Simulation summary

1. Si2N2O (space group Cmc21, No. 36), complex of substitutional fluorine on the oxygen site and substitutional phosphorus on the silicon site, charge -1, spin 1/2, about C1 symmetry, nucleus: F with 1 Si at 1.59 Å, part of the defect, 3.33 Å from the atom with the most spin: HSE06 hybrid DFT (remark: this charge is never the stable one; in a test radical the isotropic part was over 25% off the all-electron value) principal fluorine-19 hyperfine coupling closest to zero 1.36 MHz, intermediate-magnitude principal value of the ¹⁹F hyperfine tensor -1.50 MHz, principal value of A(¹⁹F) with the largest magnitude -1.97 MHz, AFC^core(¹⁹F) -0.01 MHz
2. 4H-SiC (space group P63mc, No. 186), complex of substitutional boron on the silicon site and fluorine in an interstitial position, 4H polytype, charge -1, spin 1/2, on the quasi-cubic site of Si, about C1 symmetry, nucleus: F with 1 B at 1.39 Å, part of the defect, 1.9 Å from the atom with the most spin: HSE06 hybrid DFT (remark: this charge is never the stable one; in a test radical the isotropic part was over 25% off the all-electron value) principal fluorine-19 hyperfine coupling closest to zero 1113 MHz, intermediate-magnitude principal value of the ¹⁹F hyperfine tensor 1114 MHz, principal value of A(¹⁹F) with the largest magnitude 1482 MHz, AFC^core(¹⁹F) -65.1 MHz